Nb_3 cluster on the clean GaAs(110) surface (lowest-energy isomer identified, without surface reaction) was studied in PBEsol (remark: the same calculation in r2SCAN+rVV10 missed its lab check; an atom lies within the surface; rests on an intact structure that is metastable against reacting with the surface; the flat form isn't level), where its reaction energy for cluster(N) → cluster(N−1) + isolated adatom, all adsorbed equals 2.68 eV.
Within r2SCAN, a substitutional Si impurity at the Ga site adjacent to a Ga vacancy in GaP (net charge -2 e) is found to have an atoms-in-molecules (AIM) charge of one phosphorus atom 4.0 Å from the defect's center of -1.03 e, an atoms-in-molecules (AIM) charge of one gallium atom 4.2 Å from the defect's center of 0.77 e, a q_Bader(Ga) averaged over 4 atoms 5.0 Å from the defect center of 0.77 e and an atoms-in-molecules (AIM) charge of one gallium atom 5.7 Å from the defect's center of 0.78 e.
The band of the Si-C stretch of CH3 bonded to Si (one mode per cell) at the reacting site after the step SiHMe3 → SiMe3* + H* on pristine Mo(110) (1.1 nm² supercell) was studied in rev-vdW-DF2 (remark: not checked against measurements; the product may have lower forms), where its out-of-plane IR intensity per cell equals 2.9 km/mol.
A surface Zn atom (bonded to 3 O, and to O of the adsorbate; 1.1 Å below the adsorbate-free surface's top heavy atom; one of 2 alike) beside the adsorbed product of the step OH* + AcOH → OAc* + H2O on hydroxylated wurtzite ZnO(0001), with 5.6 bridging OH per nm² (coverage 0.92 per nm²) was studied in r2SCAN ΔSCF on r2SCAN+rVV10 geometries (remark: the slab has an unscreened polarization field; the slab's own field lowers the top's lines by roughly 0.2 eV against the substrate's; the product may have lower forms), where its ΔBE(Zn 2p3/2) vs. the substrate peak equals 0.29 eV and its initial-state component of the Zn 2p3/2 binding energy shift with respect to the substrate line equals -0.06 eV.
Within r2SCAN+rVV10//rev-vdW-DF2, AlH(CH3)2Cl on the Al/Ru-terminated (110) surface of RuAl (remark: the same calculation in rev-vdW-DF2 missed its lab check; some starts fell apart, so it may be short-lived; the slab's lower magnetic state isn't used) is found to have a ΔE_f [Al(s), CH4(g), HCl(g), H2(g) reference] of -2.27 eV.
An In atom (bonded to 6 O at 2.03 to 2.52 Å) in amorphous oxide of In and Ga in the atomic ratio 1:2 (quenched structure 7, no defects) was studied in r2SCAN (remark: such values missed their lab check, which had only other elements; a learned potential made the glass), where its C_Q (e²qQ/h) of ¹¹⁵In equals -300 MHz and its η (EFG) equals 0.44.
A Zn atom (bonded to 5 O at 1.95 to 2.25 Å) in amorphous In-Ga-Zn-O (In:Ga:Zn = 2:1:3) (quenched structure 4, no defects) was studied in HSE06 on r2SCAN geometries (remark: such values missed their lab check; a learned potential made the glass), where its nuclear quadrupole coupling constant C_Q of ⁶⁷Zn equals 27.4 MHz.
Within binary-encounter-Bethe (BEB) theory on G0W0 levels//ωB97X-D3(BJ), gaseous SiCl3(StBu) (name: (tert-butanethiolato)trichlorosilane) (remark: not checked against measurements) is found to have a k_iz (Maxwellian, T_e = 2 eV) of 5.4e-16 m³/s, a k_iz (Maxwellian, T_e = 3 eV) of 5e-15 m³/s, a k_iz (Maxwellian, T_e = 5 eV) of 3.6e-14 m³/s and a k_iz (Maxwellian, T_e = 10 eV) of 1.9e-13 m³/s.
Within r2SCAN, a Si vacancy near the interface of nitrided SiO2 on Si(110) (Si side of interface 1, 2.7 Å in, site bound to 4 Si) (remark: one site in one model; one charge is only metastable; a nearby site is lower; a lower state of another sort isn't counted; the defect moves or rebonds away from this site; includes a wider rearrangement of the stack; its rebonding leaves an atom further out short of a bond; the same calculation in HSE06 missed its lab check) is found to have a trap energy E_T − E_V for the 0/-2 transition, referenced to the Si valence band of 0.90 eV.
Within RPBE, interstitial F at the coincidence interface of C54 TiSi2(001) with N-terminated wurtzite AlN(000-1) (0.79 nm² per solute atom, 4:9 coincidence of surface unit cells, 0.1° in-plane rotation, strain in AlN of 2.5% and 1.9%, a-axis shortest and c-axis longest) (remark: the same calculation in r2SCAN missed its lab check; an idealized interface, with no sites tried inside the AlN; the fracture surfaces are metastable; a lower, rearranged form on a fracture surface isn't counted; the conductor would break within itself first) is found to have a Rice-Wang embrittlement energy per solute atom, signed negative for embrittlers and positive for cohesion enhancers, solute ending up on the TiSi2 fracture surface of -2.02 eV.
the reactant complex of the gas-phase ligand exchange PtCl2(CO)2 + Al(C2H5)3 → Pt(C2H5)Cl(CO)2 + Al(C2H5)2Cl (singlet) was studied in ωB97M-V//ωB97X-D3(BJ) (remark: not checked against measurements), where its enthalpy change from the free reactants at 298 K equals -56.6 kJ/mol.
the protolytic elimination of CH4 from SiHCl2CH3 + HCl to form SiHCl3 in the gas phase was studied in transition-state theory with Eckart tunneling on PBE0-D3(BJ)//ωB97X-D3(BJ) (remark: the same calculation in ωB97M-V missed its lab check on rates), where its common logarithm of the high-pressure limiting rate coefficient in cm³ molecule⁻¹ s⁻¹ at 100 °C equals -37.2, its common logarithm of the high-pressure limiting rate coefficient in cm³ molecule⁻¹ s⁻¹ at 200 °C equals -32.1, its common logarithm of the high-pressure limiting rate coefficient in cm³ molecule⁻¹ s⁻¹ at 300 °C equals -28.8 and its common logarithm of the high-pressure limiting rate coefficient in cm³ molecule⁻¹ s⁻¹ at 400 °C equals -26.5.
The band of the symmetric Si-O stretch of O bonded to two Si (mixed with the symmetric Si-C stretch of CH3 bonded to Si; one mode per cell) at the reacting site after the step O-H* + SiMe3(NMe2) → O-SiMe3* + HNMe2 on (111) face of silicon with one OH grafted onto each outermost silicon atom (1.2 nm² supercell) was studied in rev-vdW-DF2 (remark: an idealized termination; the product may have lower forms), where its mean bond length ⟨r⟩ of the stretching bonds equals 1.656 Å.
Within HSE06 on r2SCAN geometries, a Ga atom (bonded to 4 O; 2.42 Å from the defect) at interstitial H (charge -1; as a hydroxyl; nearest metals Ga at 2.3 Å, Ga at 2.4 Å, Ga at 2.6 Å, Zn at 2.7 Å and Ga at 3.1 Å) in amorphous oxide of Ga and Zn in the atomic ratio 5:1 (remark: such values missed their lab check; a learned potential made the glass; metals trap two of the electrons) is found to have a ⁷¹Ga quadrupole coupling constant (C_Q) of 9.6 MHz.
The reaction Zr* + 4 F* + 4 CH4(g) → Zr vacancy + Zr(CH3)4(g) + 4 HF(g) at a top Zr atom (originally bonded to 6 F; already out on the surface, 6.4 Å from its lattice site) on fluorinated m-ZrO2(-111), F areal density 18.0 × 10¹⁴ cm⁻² (rebuilt surface, 1.33 nm² simulation cell) was studied in rev-vdW-DF2//r2SCAN+rVV10 (remark: r2SCAN+rVV10 missed its lab check on which materials etch; the surface has many rebuilt forms, and lower ones may exist; the surface is metastable, as it has a lower form), where its overall reaction energy per removed atom equals 11.83 eV.
a dangling bond on an As atom bonded to one Al, one Ga and one In, near the interface of Al2O3 with As-terminated In0.5Ga0.5As(001) (1.0 Å into the In0.5Ga0.5As from interface 2, the lower As-terminated (001) face of In0.5Ga0.5As against Al2O3, total charge 0, reaction: As-H + NH3 → As-NH2 + H2) was studied in HISS + transition-state theory with a kT/h prefactor (remark: one path at one site in one model; an end point may not be fully relaxed; more than one step, with one saddle converged; not checked against measurements), where its log10 k_f (k_f in s⁻¹, ZPE-corrected) at 125 °C equals -16.3 and its log10 k_f (k_f in s⁻¹, ZPE-corrected) at 400 °C equals -4.1.